First-principles data

| Formula | Space group | Case | Method | Remark | Result |
|---|---|---|---|---|---|
| stannite copper cadmium germanium selenide | - | +1% (001) biaxial strain | PET-OMat-S (machine-learned potential) | - | E_strained − E_unstrained 0.845 meV per atom; average in-plane stress (tensile positive) 0.578 GPa |
| B₄Co₃Fe₄Pd | Amm2, orthorhombic | strained +1.8% in shear between [100] and [010] | PET-OMat-S (machine-learned potential) | - | E_strained − E_unstrained 0.938 meV per atom; stress in shear 1.796 GPa |
| GeO₆PbSe | P312, trigonal | uniaxial strain ∥ [0001]: +1.5% | DFT-LDA | - | E_strained − E_unstrained 0.890 meV per atom; uniaxial normal stress (compression negative) 1.831 GPa |
| 2H-LiS₂Ta | - | uniaxial strain ∥ [11̄00]: -1% | PET-OMAD-S (machine-learned potential) | - | E_strained − E_unstrained 0.835 meV per atom; uniaxial normal stress (compression negative) -1.705 GPa |
| TaCo2Al | Fm-3m | +2% biaxial strain in the (110) plane | DFT (PBEsol) | doubtful | E_strained − E_unstrained 12.16 meV per atom |
| Cd₄HgSe₅TeZn | Cm, monoclinic | uniaxial strain ∥ [001]: +1.5% | DFT (PBEsol) | - | E_strained − E_unstrained 0.729 meV per atom; uniaxial normal stress (compression negative) 0.599 GPa |
| tetragonal IrTi | - | under uniaxial strain of -2.4% in the [001] direction, other dimensions fixed | OFR2 | doubtful | E_strained − E_unstrained 10.88 meV per atom |
| F₂O₆ScSe₂Y | Pm, monoclinic | +1.6% (010) biaxial strain | MACE-MPA-0 (machine-learned potential) | - | E_strained − E_unstrained 3.663 meV per atom; average in-plane stress (tensile positive) 2.179 GPa |
| MnFeZn4 | Immm | +3.38% shear strain between [100] and [001] | PET-OMat-S (machine-learned potential) | - | E_strained − E_unstrained 2.358 meV per atom; stress in shear 1.614 GPa |
| indium β-alumina (Al₁₁InO₁₇) | - | -1% (101̄0) biaxial strain | r2SCAN meta-GGA | - | E_strained − E_unstrained 2.270 meV per atom; average in-plane stress (tensile positive) -3.445 GPa |
| TiSiGe | Fdd2 | +3% uniaxial strain along [100] | DFT (PBEsol) | doubtful | E_strained − E_unstrained 9.053 meV per atom |
| MgPb₂Se₃ | Immm, orthorhombic | +2% (001) biaxial strain | MACE-MPA-0 (machine-learned potential) | - | E_strained − E_unstrained 5.124 meV per atom; average in-plane stress (tensile positive) 1.479 GPa |
| HfSe₁₀Sn₄ | P3̄m1, trigonal | biaxially strained by +1.5% in the (0001) plane, cell otherwise fixed | SevenNet-l3i5+D3(BJ) (machine-learned potential) | - | E_strained − E_unstrained 4.187 meV per atom; average in-plane stress (tensile positive) 1.647 GPa |
| AgAuS₄ | P2/c, monoclinic | +2% (001) biaxial strain | r2SCAN meta-GGA | - | E_strained − E_unstrained 3.268 meV per atom; average in-plane stress (tensile positive) 1.286 GPa |
| GeLaMn | P4/nmm, tetragonal | uniaxial strain ∥ [001]: -2% | DFT-LDA | - | E_strained − E_unstrained 1.458 meV per atom; uniaxial normal stress (compression negative) -0.999 GPa |
| As₂F₂O₆Zr | P3̄m1, trigonal | under uniaxial strain of +2.4% in the [0001] direction, other dimensions fixed | SevenNet-0+D3(BJ) (machine-learned potential) | - | E_strained − E_unstrained 0.528 meV per atom; uniaxial normal stress (compression negative) 0.416 GPa |
| Cs2SiS3 | C2/m | +1% uniaxial strain along [100] | r2SCAN meta-GGA | - | E_strained − E_unstrained 0.197 meV per atom; uniaxial normal stress (compression negative) 0.234 GPa |
| In2Ga2BAs5 | Cm | +2% uniaxial strain along [100] | MACE-MPA-0 (machine-learned potential) | - | E_strained − E_unstrained 2.626 meV per atom; uniaxial normal stress (compression negative) 1.753 GPa |
| O₂RbSm | R3̄m, rhombohedral | uniaxial strain ∥ [0001]: -0.75% | MACE-MPA-0 (machine-learned potential) | - | E_strained − E_unstrained 0.352 meV per atom; uniaxial normal stress (compression negative) -0.801 GPa |
| MnPd₄ | P1̄, triclinic | uniaxial strain ∥ [010]: -0.5% | PET-OMat-S (machine-learned potential) | - | E_strained − E_unstrained 0.148 meV per atom; uniaxial normal stress (compression negative) -0.617 GPa |
| ilmenite-type CuVO3 | R-3 | +1.5% uniaxial strain along [0001] | MACE-MPA-0 (machine-learned potential) | - | E_strained − E_unstrained 1.271 meV per atom; uniaxial normal stress (compression negative) 2.562 GPa |
| C₂HfTa | R3̄m, rhombohedral | -1% (101̄0) biaxial strain | PET-OMat-S (machine-learned potential) | - | E_strained − E_unstrained 4.281 meV per atom; average in-plane stress (tensile positive) -5.879 GPa |
| ordered PuAs₀.₇₅P₀.₂₅ | Pm3̄m, cubic | biaxially strained by +1.5% in the (001) plane, cell otherwise fixed | CHGNet 0.3.0 (machine-learned potential) | - | E_strained − E_unstrained 4.254 meV per atom; average in-plane stress (tensile positive) 1.754 GPa |
| Sr2WO4 | I4/mmm | +2% biaxial strain in the (100) plane | MACE-MPA-0 (machine-learned potential) | - | E_strained − E_unstrained 6.334 meV per atom; average in-plane stress (tensile positive) 3.255 GPa |